Calculated properties

| Compound | Case | Theory | Remark | Distance from the P atom to its nearest neighbour, Si (charge -4) [Å] | Displacement of the P atom from the lattice site (charge -4) [Å] |
|---|---|---|---|---|---|
| sinoite (Si2ON2) | nitrogen-site phosphorus | hybrid DFT (HSE06) | this charge state isn't settled | 2.13 | 2.37 |